Computed values

compound	symmetry	method	plasma frequency [eV]	rms Fermi velocity [×10⁵ m/s]	resistivity times mean free path [×10⁻¹⁶ Ω m²]	lowest plasma frequency [eV]	highest plasma frequency [eV]	resistivity times mean free path along best axis [×10⁻¹⁶ Ω m²]
Ni4Si2Zr	P42/mnm	r2SCAN meta-GGA	2.91	2.41	15.2	2.82	3.08	13.9
Ni7Pd	P-6m2	r2SCAN meta-GGA	6.22	3.53	5.96	5.86	6.39	5.48
AuMgPd2	P4/mmm	r2SCAN meta-GGA	6.10	7.35	11.1	5.83	6.60	10.0
In3Lu5O	I4/mcm	r2SCAN meta-GGA	1.63	3.46	69.7	1.52	1.85	60.9
Pt4Rh	I4/m	r2SCAN meta-GGA	7.08	4.82	5.47	7.06	7.09	5.46
Au3Ba3In	C2/m	r2SCAN meta-GGA	2.43	3.58	31.8	1.93	2.66	25.8
Al2CFe2Y	P4/mmm	r2SCAN meta-GGA	3.03	3.61	20.8	2.84	3.13	20.0
BaSn4Zn	Cmcm	r2SCAN meta-GGA	3.59	6.13	25.5	2.02	4.43	16.1
Fe7Ni5	Cmmm	r2SCAN meta-GGA	6.13	5.03	10.4	5.93	6.26	8.72
Al4AuGa3Sr2	P-4m2	r2SCAN meta-GGA	4.30	7.34	21.4	2.02	5.07	16.0
Ta3CSb	Cmcm	r2SCAN meta-GGA	3.69	4.55	17.2	3.03	4.11	14.4
MgNiPt2Ti2Zn2	P-4m2	r2SCAN meta-GGA	1.45	2.10	51.8	1.30	1.52	47.8